Calculated properties

Within ωB97X-D3(BJ), gaseous AuMe(PMe3)⁺ (doublet, cation of: methyl(trimethylphosphine)gold) is found to have a ZPE correction of 4.035 eV.
CH2CHI on the (111) surface of iridium was studied in r2SCAN+rVV10//rev-vdW-DF2 (remark: the same calculation in rev-vdW-DF2 missed its lab check; some starts fell apart, so it may be short-lived), where its adsorption energy (negative values indicate binding) equals -2.24 eV and its E_f [CH4(g)/HI(g)/H2(g) reference] equals 0.96 eV.